First-principles data

the reaction Ta(NH)I3* + H* → Ta(NH)I2* + HI* on N-terminated ε-TaN(10-11) | r2SCAN+rVV10//rev-vdW-DF2 (remark: this method puts whole depositions too far uphill; a pose with a barely broken bond is lower) | ΔE_r (each adsorbed species calculated separately): 0.60 eV
As vacancy near the HfO2/Ga-terminated GaAs(001) interface, distance into GaAs from interface 1 of 7.6 Å, interface 1 being the upper (001) face of GaAs with cation termination, against HfO2, neighbours 4 Ga | HISS (remark: one site in one model; the same calculation in HSE06 missed its lab check) | U_eff = E(q+1) + E(q−1) − 2E(q) at q = +2: -0.33 eV | U_eff = E(q+1) + E(q−1) − 2E(q) at q = +1: 1.09 eV | U_eff = E(q+1) + E(q−1) − 2E(q) at q = 0: -0.06 eV
2H-AlN, complex of germanium incorporated on the aluminum sublattice and germanium incorporated on the aluminum sublattice, charge +1, spin 1/2, about Cs symmetry, nucleus: Ge with 4 N at 1.82 to 1.89 Å, part of the defect, 3.22 Å from the atom with the most spin | DD-PBE0 on HSE06 geometries (remark: this charge is never the stable one; rough, as it's sensitive to the k-mesh; the isotropic part lacks core polarization) | ⁷³Ge Fermi contact hyperfine interaction: -3.14 MHz | ⁷³Ge dipolar hyperfine constant T (A∥ = a_iso + 2T): -1.29 MHz
GaAs (F-43m) with Hg on 6.25% of the Ga sites (1.4×10²¹ cm⁻³), periodic array of neutral dopants, at the undoped r2SCAN lattice, no spin-orbit coupling | TASK on r2SCAN geometries (remark: the same calculation in HSE06 missed its lab check) | ΔE_BM (pristine host, rigid-band model, equal hole density): 0.637 eV | optical effective mass of the undoped host at the same hole concentration in the rigid-band approximation: 0.425 m₀ | rigid-band unscreened plasma energy of the pristine host at equal hole density: 2.11 eV
bond-breaking step CH2CH* → CH2* + CH* on η2-CuAl(001) (b < c < a) terminated in Al/Cu | harmonic transition-state theory on RPBE//rev-vdW-DF2 | log10 of the forward rate constant in s⁻¹ at 200 °C: -5.3 | log10 of the forward rate constant in s⁻¹ at 300 °C: -2.1 | log10 of the forward rate constant in s⁻¹ at 400 °C: 0.2 | lg(k_rev/s⁻¹) at 300 °C, site-normalised, unit coverages: -2.5
wurtzite GaN (P63mc), Fe on Ga's site next to interstitial N, charge +2, spin 2, about C1 symmetry, nucleus: N with 1 N at 1.18 Å, 1 Fe at 1.96 Å and 1 Ga at 2.00 Å, part of the defect, 1.96 Å from the atom with the most spin | HSE06 (remark: may be spin-contaminated) | ¹⁴N principal hyperfine coupling constant (smallest in magnitude): -1.30 MHz | principal component of A(¹⁴N) with the second-largest magnitude: 5.61 MHz | largest-magnitude principal component of the nitrogen-14 hyperfine interaction: 5.70 MHz | core polarisation term of the ¹⁴N isotropic HFCC: 2.70 MHz
loss of one O atom from adsorbed CFO to the Ru(0001) surface, leaving CF* and O*, at an oxygen precoverage of 9.8 atoms per nm², lateral cell area: 1.02 nm² | harmonic transition-state theory on optB88-vdW//rev-vdW-DF2 (remark: the same calculation in rev-vdW-DF2 missed its lab check on clean surfaces' barriers; the barrier may be too high, as the path starts above the reactants' lowest state; the layer rearranges into a higher form than its reference, and a lower one may exist) | log10 of the forward rate constant in s⁻¹ at 200 °C: -4.6 | log10 of the forward rate constant in s⁻¹ at 300 °C: -1.5 | log10 of the forward rate constant in s⁻¹ at 400 °C: 0.7 | lg(k_rev/s⁻¹) at 300 °C, site-normalised, unit coverages: -0.4
amorphous InZnO_x (In/Zn = 1/1), Zn atom (bonded to 4 O; 3.05 Å from the defect) (the higher in shift of 2 such) at interstitial H (charge +1; as a hydroxyl; nearest metals In at 2.6 Å, In at 2.7 Å, In at 2.8 Å, Zn at 3.0 Å and In at 3.1 Å) | r2SCAN (remark: not checked against measurements; a learned potential made the glass; without the cell's charged background, about 0.2 eV higher per unit of positive charge; with the core hole its sign may differ) | initial-state Zn 1s binding energy relative to the average for zinc in the defect-free film: 0.14 eV | ΔE_B(Zn 1s, initial state) with respect to the same site in the defect-free cell: 0.15 eV
hafnon (HfSiO4), complex of silicon on the hafnium site and the hafnium vacancy, charge -1, spin 1/2, about C1 symmetry, nucleus: Si with 4 O at 1.62 to 1.63 Å, 3.49 Å from the atom with the most spin | DD-PBE0 on HSE06 geometries (remark: the isotropic part lacks core polarization) | isotropic hyperfine constant a(²⁹Si): 0.86 MHz | ²⁹Si anisotropic hyperfine parameter b (with A∥ = a + 2b): -0.37 MHz
bare wurtzite ZnO(10-10), surface Zn atom (bonded to 3 O, and to Si of the adsorbate; 0.3 Å above the adsorbate-free surface's top heavy atom) beside the adsorbed product of the step SiCl3* → SiCl2* + Cl* (earlier: Si2Cl6 dissociates at its bond to SiCl3; SiCl3 = trichlorosilyl), coverage 0.75 per nm² | r2SCAN+rVV10 (remark: the product may have lower forms) | distance from Zn to its nearest bonded O neighbour: 1.98 Å | longest Zn–O bond length: 2.19 Å | distance from surface Zn to the bonded Si atom of the adsorbate: 2.34 Å
In interstitial near the amorphous HfO2/amorphous In3GaZn2O8 interface, 0.7 Å into amorphous In3GaZn2O8 from interface 1, bonded to 5 O at charge +3 and to 1 Hf + 3 O + 1 Zn at charge +1 | HSE06 (remark: one site in one model; one charge is only metastable; the glass itself may hold the carrier; this method missed its lab check) | ε(+3/+1) − E_VBM, a-HfO2: 2.69 eV | trap level (+3/+1) below E_C of a-HfO2: 2.86 eV
clean (111) surface of palladium, C atom (bonded to H and 2 C, and to Pd of the surface) of intact adsorbed acetylacetone (enol), adsorbate coverage of 0.95 per nm² | PBEsol ΔSCF on r2SCAN+rVV10 geometries (remark: not checked against measurements) | core-level C 1s binding-energy shift (relative to C bonded to H and 2 C in gaseous Hacac, after adding the adsorbate-free surface's work function): -0.63 eV
a-InGaZnO4, reaction Ga-O + H2O → Ga-OH + H-O of one molecule with one Ga-O bond, for one 1.91 Å Ga–O bond chosen for a low-energy transition state, attacked Ga bonded to 5 O, leaving O bonded to 2 Ga and 1 In at 104° and 105° to that bond | r2SCAN on r2SCAN+rVV10 geometries (remark: not checked against measurements; a learned potential made the glass; other bonds change too; the search is unsure in glasses with a metal) | reactant complex energy with respect to the isolated molecule and the empty glass: -0.93 eV
NiCp adsorbed on Ni/Si-terminated NiSi(111) precovered with 10.4 O per nm², lateral cell area: 1.16 nm² | r2SCAN+rVV10//rev-vdW-DF2 (remark: the same calculation in rev-vdW-DF2 missed its lab check on clean surfaces; the layer has a lower arrangement that the search missed; the search may have missed a lower arrangement of the layer; may include a further rebuilding of the surface) | formation energy relative to Ni(s), CH4(g) and H2(g): 5.43 eV | adsorption energy penalty vs. the clean surface (positive = weaker binding): 0.82 eV
hydroxylated (010) surface of β-Ga2O3 with OH densities of 5.8 nm⁻² (terminal) and 5.8 nm⁻² (bridging), surface Ga atom (bonded to 4 O, and to O of the adsorbate; 1.9 Å below the adsorbate-free surface's top heavy atom) beside the adsorbed product of the step OH* + EtOH → OEt* + H2O, adsorbate coverage of 0.73 per nm² | r2SCAN+rVV10 (remark: the product may have lower forms) | distance from Ga to its nearest bonded O neighbour: 1.87 Å | longest Ga–O bond length: 2.07 Å | distance from surface Ga to the bonded O atom of the adsorbate: 1.86 Å
Si(100)-(2×1), with one H on each dimer atom, one impact of a neutral 50 eV Ar atom, incident at 75° from the normal, on a line that passes 1.98 Å from H 1.4 Å above the top and 1.01 Å from H 1.4 Å above the top, slab at 0 K | r2SCAN+rVV10 on r2SCAN geometries (remark: not checked against measurements; a longer run might end differently; one trajectory, not a mean) | permanent energy change of the relaxed substrate and any sputtered or scattered species at rest, referenced to the unbombarded substrate and free projectile: 2.49 eV